Computed values

Q: What does CHGNet 0.3.0 (machine-learned potential) give for ordered Ge0.75Si0.25 (space group P21/m) (-2% biaxial strain in the (001) plane)?
A: The average volume per atom is 22.6 Å^3/atom.

Task: estimate the SevenNet-0 (machine-learned potential) result for FePt2Ge (space group Fm-3m) (remark: without LO-TO splitting).
Answer: maximum zone-center phonon frequency (no LO-TO splitting) 158 cm⁻¹